DFT results

When F on P's site in InAlP2 (P-4m2) is calculated with r2SCAN, the number of unpaired electrons in the +2 charge state is 0.0, the number of unpaired electrons in the 0 charge state is 0.0, the number of unpaired electrons in the -1 charge state is 1, the number of unpaired electrons in the -2 charge state is 0.0 and the local magnetic moment on the F atom in charge state -1, within its PAW sphere is 0.02 μB.
When a cobalt interstitial in zirconia (Pca2_1) is calculated with r2SCAN (remark: a lower state may be missing), the number of unpaired electrons in the -3 charge state is 0.0.
We ran r2SCAN on iridium replacing cerium in cubic ceria (remark: the spin is unsure) and found that its number of unpaired electrons in the +6 charge state is 3, its number of unpaired electrons in the +5 charge state is 0.0, its number of unpaired electrons in the +3 charge state is 2, its number of unpaired electrons in the +1 charge state is 0.0, its number of unpaired electrons in the 0 charge state is 1 and its number of unpaired electrons in the -1 charge state is 0.0.
We ran r2SCAN on rhenium replacing zirconium in ordered Hf0.5Zr0.5O2 (Cmmm) (remark: the spin is unsure) and found that its number of unpaired electrons in the +3 charge state is 0.0, its number of unpaired electrons in the +2 charge state is 1, its number of unpaired electrons in the +1 charge state is 2, its number of unpaired electrons in the 0 charge state is 3, its number of unpaired electrons in the -1 charge state is 2 and its number of unpaired electrons in the -2 charge state is 1.
We ran r2SCAN on a tantalum interstitial in ordered Sc0.125Al0.875N (Cm) (ordered alloy) (remark: the spin is unsure; a lower state may be missing) and found that its number of unpaired electrons in the -1 charge state is 0.0.
We ran r2SCAN+rVV10 on an iron interstitial in ordered In0.75Al0.25As (P-43m) (ordered alloy) (remark: a lower state may be missing) and found that its number of unpaired electrons in the +2 charge state is 4, its number of unpaired electrons in the +1 charge state is 3, its local magnetic moment on the Fe atom in charge state +2, within its PAW sphere is 3.22 μB and its local magnetic moment on the Fe atom in charge state +1, within its PAW sphere is 2.76 μB.
We ran r2SCAN on bromine replacing nitrogen in boron nitride (F-43m) and found that its number of unpaired electrons in the +2 charge state is 0.0, its number of unpaired electrons in the +1 charge state is 1, its number of unpaired electrons in the 0 charge state is 0.0, its number of unpaired electrons in the -1 charge state is 1, its local magnetic moment on the Br atom in charge state +1, within its PAW sphere is 0.02 μB and its local magnetic moment on the Br atom in charge state -1, within its PAW sphere is 0.04 μB.
We ran r2SCAN on calcium replacing scandium in cubic scandium oxide (Wyckoff 8a site, 6-fold coordinated by O, mean neighbour distance 2.12 Å) and found that its number of unpaired electrons in the +1 charge state is 0.0, its number of unpaired electrons in the 0 charge state is 1 and its number of unpaired electrons in the -1 charge state is 0.0.
When a palladium interstitial in ordered Mg0.125Zn0.875Se (F-43m) (ordered alloy) is calculated with r2SCAN (remark: the spin is unsure; a lower state may be missing), the number of unpaired electrons in the +2 charge state is 2, the number of unpaired electrons in the +1 charge state is 1, the number of unpaired electrons in the 0 charge state is 0.0, the local magnetic moment on the Pd atom in charge state +2, within its PAW sphere is 0.82 μB and the local magnetic moment on the Pd atom in charge state +1, within its PAW sphere is 0.53 μB.
We ran r2SCAN on boron replacing nitrogen in ordered In0.125Al0.875N (Cm) (atomically ordered alloy, substitution at the 2a Wyckoff site, 4 neighbouring Al atoms, average site–Al distance 1.94 Å) (remark: the spin is unsure) and found that its number of unpaired electrons in the +6 charge state is 0.0.
We ran r2SCAN+rVV10 on a nitrogen interstitial in paraguanajuatite (bismuth selenide) (remark: the spin is unsure; a lower state may be missing) and found that its number of unpaired electrons in the +2 charge state is 1, its number of unpaired electrons in the -1 charge state is 0.0 and its local magnetic moment on the N atom in charge state +2, within its PAW sphere is 0.13 μB.
We ran r2SCAN on silver replacing zirconium in ordered PbZr0.5Ti0.5O3 (R3m) (remark: the spin is unsure) and found that its number of unpaired electrons in the +4 charge state is 1, its number of unpaired electrons in the +3 charge state is 0.0, its number of unpaired electrons in the 0 charge state is 1, its number of unpaired electrons in the -2 charge state is 1, its number of unpaired electrons in the -3 charge state is 0.0 and its local magnetic moment on the Ag atom in charge state +4, within its PAW sphere is 0.01 μB.